DFT results

formula	case	functional	remark	result
O-decorated V_N near the interface between Al₂SiO₅ and GaN(0001)	Al₂SiO₅/GaN interface 1, gallium-polar (0001) orientation of the GaN, 1.5 Å into the GaN	HISS	one site in one model; the defect moves or rebonds away from this site; includes a wider rearrangement of the stack; not checked against measurements	binding energy (positive if bound) relative to a free O atom (Fermi level at the VBM of GaN) 1.82 eV; binding energy (positive if bound) relative to a free O atom (Fermi level at mid-gap of GaN) 5.87 eV
N vacancy complexed with added oxygen near the interface of a Si₃N₄ film with its Si(001) substrate	0.3 Å into the a-Si₃N₄ from interface 1	r2SCAN	one site in one model; the carrier is trapped on other atoms nearby; the defect moves or rebonds away from this site; includes a wider rearrangement of the stack; its depth differs with its charge; not checked against measurements	binding energy (positive if bound) relative to a free O atom (Fermi level at the VBM of Si) 10.59 eV